First-principles data

compound	symmetry	system	method	remark	result
low-cristobalite SiO2(101) carrying 4.9 single (Q³) SiOH groups per 100 Å²	-	reaction Si-O-H* + ZrCl4 → Si-O-ZrCl3* + HCl (next cycle's ligand exchange; following O-H* + SiCl4 → O-SiCl3* + HCl and then O-SiCl3* + H2O → O-SiCl2(OH)* + HCl and then O-SiCl2(OH)* + H2O → O-SiCl(OH)2* + HCl and then O-SiCl(OH)2* + H2O → O-Si(OH)3* + HCl; the grafted Si is bonded to one O of the surface), 1.63 nm² surface cell	r2SCAN+rVV10	charges from the smooth valence density	transition-state Bader charge of the reacting oxygen atom -1.46 e; transition-state Bader charge of the reacting hydrogen atom 0.44 e; transition-state Bader charge of the reacting zirconium atom 2.49 e; transition-state Bader charge of the reacting chlorine atom -0.45 e
Ag atom inserted into amorphous GeSe	-	electron chemical potential at midgap	r2SCAN+rVV10 on r2SCAN geometries	not checked against measurements; a learned potential made the glass; no lower charge was tried	energetically favored charge state -1 e
Ru	#194	ordered alloy with Si on 1 of 16 Ru sites, neutral Ru15Si supercell, space group P-6m2, uniaxial tension along [0001], all other stress components relaxed	r2SCAN	run without spin, though a magnetic state lies lower at the highest stress	true axial stress σt under 1% tensile strain 5.07 GPa; true axial stress σt under 2.5% tensile strain 12.2 GPa; true axial stress σt under 5% tensile strain 22.3 GPa; true axial stress σt under 7.5% tensile strain 30.5 GPa; true axial stress σt under 8.8% tensile strain 33.6 GPa; true axial stress σt under 10% tensile strain 36.1 GPa
clean AlN(10-10)	-	Cl atom (in Cl2HSi; bonded to Si, and to Al of the surface) of reacted SiHCl3 (split into Cl2HSi (on Al and N) and Cl (on Al)), adsorbed at an areal density of 1.08/nm²	r2SCAN+rVV10	other products may be lower	d(Cl–Si) 2.24 Å; adsorbate–substrate bond distance d(Cl–Al) 2.30 Å; height h above the top non-H atom of the adsorbate-free slab 2.1 Å
one Ca atom on free-standing graphene with a divacancy whose 4 rim atoms are alternately substituted by N and O	-	-	rev-vdW-DF2 on r2SCAN+rVV10 geometries	not checked against measurements; leaving the opening costs more	through-sheet diffusion barrier from where the atom lands 1.37 eV
otherwise H-capped (11-20) surface of the 4H polytype of SiC	-	reaction AlCl3(g) → AlCl2* + Cl* (dissociative adsorption; AlCl2 goes to the C atom and Cl to the Si atom) at two bonded surface atoms (bare Si and bare C), 1.07 nm² surface cell	r2SCAN+rVV10	-	equilibrium length of the product's newly created Al-C bond 2.01 Å; equilibrium length of the product's newly created Cl-Si bond 2.10 Å
bare monoclinic HfO2(001) substrate	-	ordered monolayer of the carboxylic acid C8H8O2 (R-COOH → RCOO* + H*, R = benzyl, H* on a surface anion)	optB88-vdW on rev-vdW-DF2 geometries	not checked against measurements; the surface may rebuild to a lower form; a small difference, which magnifies errors; at one density or more, includes a rearrangement of the surface	incremental reaction energy per added molecule (2.53 → 3.79 nm⁻², negative if exothermic) -2.6 eV
Hf0.5Zr0.5O2/SiO2 on Si(001)	-	Si atom (bonded to 4 O at 1.59 to 1.69 Å; 2.5 Å from the defect's centre; 0.9 Å into the amorphous SiO2 from the SiO2/Hf0.5Zr0.5O2 interface nearest the channel's lower face) at interstitial H (charge -1; 1.6 Å into the amorphous Hf0.5Zr0.5O2 from the SiO2/Hf0.5Zr0.5O2 interface nearest the channel's lower face) in a stack	r2SCAN ΔSCF on HSE06 geometries	atoms' shifts narrowly missed their lab check; one small model of the interface; includes a wider rearrangement of the stack; the frozen core made Si's shifts 12% too large in test molecules	Si 2p binding energy shift with respect to the same atom without the defect -0.17 eV
Nd-doped, O-deficient anatase TiO2 (2 Nd_Ti + 1 V_O in 16 f.u.)	-	most stable configuration found, cell and ions fully relaxed, P1 symmetry, ideal anatase axes (a ≤ b), single-domain response at fixed strain, T = 0 K	PBEsol	the same calculation in r2SCAN+rVV10 missed its lab check; the anatase cell is partly reconstructed; functionals give different space groups; seems to include a switch that may be irreversible; the cell is polar, so this may be a frozen ferroelectric's response	large-signal εr (E ∥ a, ±1 MV/cm) 88.6; field-induced polarization along a at 1 MV/cm (stiffer sense) 5.83 μC/cm²; energy storage density at 1 MV/cm along the a axis, in the stiffer sense 2.89 J/cm³; change in a-axis polarization from 0 to 1 MV/cm for the field polarity with the larger response 9.69 μC/cm²; energy stored per unit volume at 1 MV/cm along a, in the more easily polarised sense 3.23 J/cm³
GaP	#216	As on Ga's site at the Ga core of the 90° Shockley partial, Burgers vector 1/6⟨112⟩, line along ⟨110⟩, glide plane (111), core structure: glide set, with the double-period reconstruction, one defect per 15.4 Å of line	r2SCAN	this method missed its lab check in Si	dislocation binding energy of the defect with charge 0, positive if attractive 1.45 eV
HfC	Fm-3m	Na migration by the vacancy mechanism, on Hf's site, paired with a vacancy of Hf	RPBE on r2SCAN geometries	not checked against measurements; a lower path may be missing; activation energies built on it missed their lab check	barrier to long-range 3D migration 5.17 eV; peak energy of the highest impurity–vacancy exchange step, measured from the most strongly bound impurity–vacancy pair 3.90 eV
acetylacetone (enol) adsorbed on bare WC(0001), ending in W	-	coverage 1.14 per nm², intact	r2SCAN+rVV10	-	min. d(C–W), adsorbate C to surface W 2.20 Å; min. d(O–W), adsorbate O to surface W 2.06 Å; min. d(H–W), adsorbate H to surface W 2.01 Å; largest C-O bond length change, adsorbed minus free molecule 0.128 Å; largest change in d(C–C) from the free to the adsorbed molecule 0.074 Å; largest C-H bond length change, adsorbed minus free molecule 0.053 Å
2H-Se2W	-	defect pair of phosphorus at the selenium position and rhenium at the tungsten position, 2H polytype, at the measured lattice, charge 0, atom: Re with 1 P at 2.42 Å and 5 Se at 2.50 to 2.51 Å, part of the defect	r2SCAN ΔSCF	such values missed their lab check, which had only other elements; the frozen core may make Re's shifts too large	ΔEB(Re 4f) relative to Re_W (q = +1) -0.55 eV; initial-state contribution to the Re 4f core-level shift relative to substitutional Re on the W site in charge state +1 -0.58 eV; final-state contribution to the Re 4f core-level shift relative to Re on the W site in charge state +1 0.03 eV
Si dangling bond (backed by two Si and one O) with added O near the interface of HfO2/SiO2 on Si(001)	-	0.5 Å from the bottom SiO2/Si(001) interface (interface 4), on the Si side	r2SCAN	one site in one model; the site was built around H, so may be tight; a lower structure may be missing; the passivant also bonds to other atoms; includes a wider rearrangement of the stack; not checked against measurements	passivation reaction energy referenced to molecular O2 (EF at Si mid-gap, negative = exothermic) -3.77 eV; ΔEr of passivation by H2O releasing H2 (ΔEr < 0 exothermic), EF = midgap of Si -1.29 eV
amorphous In-Ga-Zn-O (In:Ga:Zn = 1:3:2)	-	In atom (bonded to 5 O; 3.84 Å from the defect) at an O vacancy (charge +2; the missing O was bonded to 2 Ga; nearest metals Ga at 1.6 Å, Ga at 2.7 Å, Zn at 2.8 Å, Ga at 3.1 Å and In at 3.5 Å)	r2SCAN	not checked against measurements; a learned potential made the glass; includes a lasting rearrangement of the glass; without the cell's charged background, about 0.2 eV higher per unit of positive charge; with the core hole its sign may differ	initial-state ΔBE(In 1s) vs. the In mean in the defect-free film -0.07 eV; In 1s BE shift (initial state only, same atom, defective minus pristine) 0.12 eV
TiO2 in non-crystalline form	-	reaction Ti-O + CH3OH → Ti-OCH3 + H-O of one molecule with one Ti-O bond, for one representative 1.95 Å Ti–O bond, attacked Ti coordinated by 6 O, leaving O by 3 Ti, at 107° and 135° to the breaking bond	rev-vdW-DF2 on r2SCAN+rVV10 geometries	barely checked against measurements; a learned potential made the glass; other bonds change too; probably about 0.2 eV too low, to judge by coupled cluster on molecules; the search is unsure in glasses with a metal; the attacked bond doesn't fully break; a higher saddle may lie on the way	ETS (vs. free gas + empty glass) 3.87 eV
wurtzite GaN	P63mc	Be on Ga's site next to Si on Ga's site, charge 0, atom: N with 1 Si at 1.75 Å, 2 Ga at 1.98 Å and 1 Be at 2.02 Å, 1.8 Å from the defect	r2SCAN	-	ground-state Bader charge of N -1.96 e; change in N Bader charge relative to the perfect crystal -0.35 e
Ir	Fm-3m	randomly placed Ag atoms on Ir sites, 2.9 per 100 lattice sites	PBEsol	-	shortest Ag–Ag distance 2.69 Å; smallest separation between any silver atom and its nearest iridium neighbour 2.70 Å; shortest Ir–Ir distance 2.63 Å
gaseous AsMe2(NEtMe)	-	name: (ethylmethylamino)dimethylarsine	ωB97M-V//ωB97X-D3(BJ)	-	nitrogen 2p content of the orbital vacated by vertical electron removal 68 %; carbon 2p content of the orbital vacated by vertical electron removal 14 %; hydrogen 1s content of the orbital vacated by vertical electron removal 11 %; root-mean-square radius of the orbital emptied on vertical ionisation 1.7 Å
TiN(111) with a complete NH monolayer at the would-be N positions	-	Si atom (in Cl3Si; bonded to 3 Cl, and to N of the surface) of the adsorbed product of the step N-H* + SiCl4 → N-SiCl3* + HCl, adsorbed at an areal density of 1.08/nm²	PBEsol ΔSCF on r2SCAN+rVV10 geometries	not checked against measurements; an idealized termination; the product may have lower forms	XPS chemical shift of Si 2p3/2 vs. Si bonded to 4 Cl in SiCl4(g) (adsorbate-free surface work function added) -4.76 eV
the gas-phase protolysis Ta(NH2)3F2 + NH3 → Ta(NH2)4F + HF	-	-	PW6B95-D3(BJ)//ωB97X-D3(BJ)	the same calculation in ωB97M-V missed its lab check on transition metals' reaction enthalpies	ΔH_rxn at 298 K 106.0 kJ/mol
Bi3SbTe6	#166	silicon interstitial, alloy with an ordered atomic arrangement	DD-RSH-CAM	a lower state may be missing; a further charge may be stable; a charge may not be stable; this method missed its lab check	most positive stable charge 4 e
amorphous In-Zn oxide (In:Zn = 5:1)	-	In atom (neighbours O at 2.04, 2.08, 2.08 and 2.18 Å; H at 2.43 Å; nearest metal In at 2.99 Å; 2.21 Å from the defect) at an O vacancy holding one H (charge 0; as H on metal; the missing O was bonded to 3 In; nearest metals In at 2.1 Å, In at 2.1 Å, In at 2.2 Å, In at 3.1 Å and Zn at 3.5 Å)	HSE06 on r2SCAN geometries	not checked against measurements; a learned potential made the glass; the structure isn't a minimum in HSE06; it may ionize in a larger cell; this method's Ga and In couplings were 30 to 70% too small in two measured radicals; the isotropic part lacks core polarization; this form is never the stable one in HSE06	isotropic ¹¹⁵In HFCC 725 MHz; principal hyperfine parameter Aii of ¹¹⁵In (smallest in magnitude) 684 MHz; ¹¹⁵In HFCC (intermediate-magnitude principal component) 688 MHz; principal value of A(¹¹⁵In) with the largest magnitude 802 MHz
pristine α-Al2O3(0001)	-	band of the rock of CH3 bonded to Si (mixed with the Si-C stretch of CH3 bonded to Si; antisymmetric Si-C stretch of CH3 bonded to Si; the 4th highest in wavenumber of 4 such; 2 modes per cell) at the reacting site after the step SiMe3Cl → SiMe3* + Cl*, 1.4 nm² supercell	r2SCAN+rVV10	such values missed their lab check in r2SCAN+rVV10; other bonds also changed, which the equation doesn't show; the product may have lower forms	harmonic band position averaged over modes with intensities as weights 674 1/cm
C	Fd-3m	Mg on C's site next to interstitial C, in its lowest form at each charge	r2SCAN	-	lowest eigenvalue of the elastic dipole tensor in charge state -1, with the Fermi level at the VBM (positive for lattice expansion) 31.9 eV; intermediate principal component of the defect elastic dipole in charge state -1, Fermi energy at the valence-band maximum, positive for a defect that expands the host 45.0 eV; highest principal component of the elastic dipole tensor, P_max (charge state -1, Fermi level at the valence band maximum, positive for expansion of the host) 89.7 eV
gaseous Cu(nacnac)(C2H4)	-	name: (N,N'-dimethyl-2,4-pentanediiminato)(ethylene)copper	ωB97M-V without VV10//ωB97X-D3(BJ)	not checked against measurements	rotationally averaged electronic polarisability in the static limit 23.9 Å^3
low-density amorphous InGaZnO4 (5.53 g/cm³)	-	O atom (bonded to 1 In, 1 Ga and 2 Zn; 2.57 Å from the defect) at an O vacancy holding one H (charge -1; as H on metal; the missing O was bonded to 3 In and 1 Zn; nearest metals Zn at 2.1 Å, In at 2.3 Å, In at 2.5 Å, In at 2.5 Å and In at 2.8 Å)	r2SCAN	such values missed their lab check; a learned potential made the glass; it may ionize in a larger cell; metals trap two of the electrons, and in HSE06 such forms are almost never as stable as charge +1	¹⁷O C_Q -2.25 MHz; asymmetry ηQ of the quadrupole coupling tensor 0.32
gaseous InCl3(NMe3)	-	name: trichloro(trimethylamine)indium	G0W0@ωB97X-D3(BJ)//ωB97X-D3(BJ)	-	binding energy of occupied level 1 counted down from the HOMO, degenerate levels counted once 11.1 eV
bare bixbyite In2O3(111) surface	-	ligand transfer O* + SiF4 → O-SiF3* + F*, which hands F to a top In atom (originally bonded to 5 O), surface unit cell of 1.78 nm²	r2SCAN+rVV10	not checked against measurements; a higher saddle may lie on the way; the ligand ends on another atom; the saddle covers only a later part of the step; the saddle covers only part of the step	transition-state energy relative to the final state, ETS − EFS 0.77 eV
P21/c HfO2 with 12.5% of the cations replaced by Sc, charge-balanced by O vacancies at 3.12% site concentration	-	polar-phase (001) in-plane lattice, ε∥ = 0%, this phase in its lowest-energy epitaxial orientation, single quasirandom Hf28Sc4O62 supercell	HSE06 on r2SCAN+rVV10 geometries	not checked against measurements	offset of the highest occupied level from that of the polar Pca2_1 film, aligned at the anions -0.04 eV; CBO with respect to the polar Pca21 film, aligned at the anions -0.32 eV
first transition state (TS1) for aqueous In-N scission in the InN model cluster InCl2(H2O)-NHIn(OH)2(H2O) by HF in the presence of H3O⁺	-	3 further explicit waters, etchant at 1 mol/L, its parts already together, a path on which the metal first binds the new group; at this point: In-F forms	B3LYP-D4/C-PCM	-	distance between the central In and the leaving N 2.161 Å; absolute value of the imaginary frequency 89 1/cm; In···F distance for the bond being formed 2.734 Å; entering group–reaction centre–leaving group angle 75 degrees
HfO4Zr	#7	defect pair of aluminum at the hafnium position and tantalum at the hafnium position, polar orthorhombic phase, Hf and Zr in alternate (001) planes, charge +1, spin 1/2, about C1 symmetry, nucleus: O with 2 Hf at 2.02 to 2.22 Å and 1 Zr at 2.15 Å, 2.68 Å from the atom with the most spin	HSE06	-	atomic p spin population ρp (PAW sphere) 0.048 electrons